- hydrogen in tungsten with a vacancy concentration of 30 ppm at 500 °C: VASP (PBEsol) migration energy E_m 0.151 eV, binding energy of the trap 1.34 eV, log₁₀ of the apparent diffusion constant in m²·s⁻¹ -12.90, base-10 logarithm of the apparent Sieverts coefficient in mol/(m³ Pa^½) -1.06
- NaBiCl₆ [R3̄, rhombohedral]: vdW-DF3-opt2 theoretical band-gap energy 0.7 eV